First-principles data

Calculations on ZrV₂SeS₅ (Cm) with r2SCAN+rVV10 yield a density of 4.029 g cm⁻³, an average nearest-neighbor distance ⟨dNN⟩ of 2.393 Å, an a of 5.878 Å, a unit cell dimension b of 10.44 Å, a c of 5.809 Å and a cell angle beta (conventional cell) of 90.02 deg.
With r²SCAN, we obtain for NiCo2S4 (Fd-3m) (-3% biaxial strain in the (001) plane) an average DOS within approximately ±0.4 eV of the Fermi level of 0.506 states/eV per atom and an average in-plane stress (σxx + σyy)/2 (tensile > 0) of -7.770 GPa.